Simulation summary

Q: What does SCAN+rVV10 give for Mg_Al in AlSBr (space group C2/m) (1 in 12)?
A: The net spin magnetic moment per cell is 1.001 μB and the maximum atom-resolved spin moment is 0.436 μB.

Q: What does r²SCAN-L give for V_Rb× (site 2 of 2) in Rb2TlInO4 (space group P2/m) (32-atom cell, from the pure elements) (remark: doubtful: it includes the strain energy of another functional's geometry)?
A: The energy of formation is 2.91 eV.

Task: estimate the r²SCAN+SOC result for Ti2NbPd (space group P4/mmm) (remark: doubtful: it includes the strain energy of another functional's geometry).
Answer: ΔHf -0.33 eV per atom

Q: What does HSE12s give for a (101)-oriented film of Nb2Pt (about 12 Å thick)?
A: The WF is 4.33 eV.

Task: estimate the AM05 result for a (0001) film of Li2NiO2 (about 10 Å thick, with Ag for the outermost Li).
Answer: WF 4.64 eV

Task: estimate the hybrid DFT (HSE06) result for S_Sb in AuSnSb (space group P213) (1 in 8).
Answer: mean density of states in a window of roughly ±0.4 eV centred on EF 0.307 states/eV per atom

Q: What does DFT-PBEsol give for Sn_Ge in MgYGe (space group I4/mmm) (1 in 10)?
A: The mean density of states in a window of roughly ±0.4 eV centred on EF is 0.361 states/eV per atom.

Task: estimate the DFT (r2SCAN) result for the (001) facet of BaAg2AlSe4 (space group I222) (12.0 Å film).
Answer: WF 5.76 eV